DFT results

Task: estimate the DFT (r2SCAN) result for the (100) surface of L10 NbIr (top layer half a layer of Ir, then Nb).
Answer: isotropic surface stress f (tensile positive) 1.9 N/m

Q: What does DFT (r2SCAN) give for the (10-12) surface of Ba₃Zr₂TiO₉ in P-3m1 (top layer half a layer of O, then Ba₃Zr₂TiO₃)?
A: The isotropic surface stress f (tensile positive) is 0.0 N/m.